Simulation summary

Ti4Nb4Mo4Co3Cu (P-43m) / HISS (remark: doubtful: it includes the strain energy of another functional's geometry) / energy of mixing from TiNbMoCo and TiNbMoCu in the F-43m structure: 27.53 meV/atom